Computed values

| formula | symmetry | case | theory | result |
|---|---|---|---|---|
| AgGaTeSe | I2<sub>1</sub>2<sub>1</sub>2<sub>1</sub> | - | r2SCAN+rVV10 | κ<sub>ph</sub>,a (300 K, r2SCAN BTE) 0.58 W m⁻¹ K⁻¹; κ<sub>L</sub> along b at 300 K (r2SCAN, phonon BTE) 0.64 W m⁻¹ K⁻¹; lattice thermal conductivity κ<sub>L</sub> in the c direction at 300 K from the phonon BTE with the r2SCAN functional 0.58 W m⁻¹ K⁻¹; phonon mean free path at which the normalized cumulative κ<sub>L</sub> reaches 0.5 (BTE with r2SCAN, T = 300 K) 4.1 nm; average LTC at 300 K excluding isotope scattering, from r2SCAN Boltzmann transport calculations 0.60 W m⁻¹ K⁻¹; four-phonon scattering fraction for heat-carrying modes at 300 K from the Boltzmann transport equation with r2SCAN 30.7 % |
| Sc<sub>4</sub>Ir<sub>7</sub>Si<sub>6</sub> | Im-3m | - | r2SCAN meta-GGA | mass density 10.90 g/cm3; decomposition energy (negative if stable) -29 meV atom⁻¹; cohesive energy of the solid 6.64 eV/atom; electronic DOS g(E<sub>F</sub>) 0.37 per eV per atom |
| Cu3Au-type ScIr<sub>3</sub> | - | - | r2SCAN meta-GGA | mass density 17.17 g/cm3; decomposition energy (negative if stable) 7 meV atom⁻¹; cohesive energy of the solid 6.99 eV/atom; electronic DOS g(E<sub>F</sub>) 1.07 per eV per atom |
| Na7Cd2 | P-3m1 | (11-21) surface | r2SCAN+rVV10 | surface energy 0.36 J m⁻² |
| LuRuH<sub>3</sub> | Cmcm | - | HSE06 hybrid DFT | calculated band gap E<sub>g</sub> 0.92 eV |
| Ti<sub>2</sub>Zn<sub>3</sub>Al<sub>3</sub> | Pmmm | - | r2SCAN+rVV10 | net magnetization 0.00 μ_B/atom |
| CuHgInTe3 | C2221 | - | HSE06 hybrid DFT | atomic volume 32.1 Å^3/atom |
| lithium hexatitanate | C2/m | - | TASK | TASK-calculated energy separation between the lowest direct gap and the fundamental gap 0.02 eV |
| Ti<sub>4</sub>V<sub>3</sub>(11-1) slab | P2<sub>1</sub>/m | - | r2SCAN meta-GGA | surface energy 2.20 J m⁻² |
| GdScO3 | Pnma | - | HSE06, on the structure from r2SCAN | ion-clamped dielectric constant from the HSE06 hybrid functional 4.21 |
| Sr<sub>2</sub>Zn<sub>3</sub>(PO<sub>4</sub>)<sub>2</sub>(TeO<sub>3</sub>)<sub>2</sub> | P2<sub>1</sub>/c | - | r2SCANh | net magnetization 0.00 μ_B/atom |
| Ca<sub>3</sub>Ir<sub>4</sub>Ge<sub>4</sub> | I-43m | - | r2SCAN, intrinsic part, bands filled at 300 K | collinear spin Hall conductivity from r2SCAN with spins parallel to the spin current 0 ħ/e S/cm; r2SCAN SHC 773 ħ/e S/cm |